Calculated properties

intermetallic TiIrCoIn (F-43m) / DFT (r2SCAN) / V/N: 15.1 A^3/atom
AlIn3P3As (Cm) / r2SCAN+D3(BJ) / V/N: 24.6 A^3/atom
Cu5S2SeTe2 (R3m) / r2SCAN+D3(BJ)-ATM / V/N: 20.3 A^3/atom
Ge7C (Pm) / HSE12s (remark: without LO-TO splitting) / top zone-centre optical mode: 638 cm⁻¹